Simulation summary

amorphous InGaZnO4 of low density (4.75 g/cm³), O atom (neighbours Ga at 1.82 Å (which has 4 O), Zn at 1.88 Å (3 O), In at 2.54 Å (4 O); 3.37 Å from the defect) at an O vacancy (charge 0; the missing O was bonded to 2 In and 1 Ga; nearest metals In at 1.5 Å, Ga at 1.9 Å, Zn at 3.0 Å, In at 3.1 Å and Ga at 3.4 Å) | r2SCAN meta-GGA (remark: such values missed their lab check; a learned potential made the glass; includes a lasting rearrangement of the glass) | ¹⁷O quadrupole coupling constant (C_Q) -6.23 MHz | asymmetry parameter η of the electric field gradient tensor 0.71